B on the N site complexed with Al incorporated on the B sublattice (B(N)–Al(B)) in h-BN (at the measured lattice, charge -1, spin 1/2, about Cs symmetry, nucleus: B with 2 N at 1.46 Å and 1 B at 1.62 Å, 1.62 Å from the atom with the most spin, mean of 2 alike) was studied in DD-PBE0 on HSE06 geometries, where its isotropic ¹¹B hyperfine coupling constant equals -18.7 MHz, its A_dip(¹¹B) (A∥ = A_iso + 2A_dip) equals 4.39 MHz, its ¹¹B quadrupolar coupling constant C_Q equals 4.34 MHz and its local spin population from Voronoi analysis equals 0.047 electrons.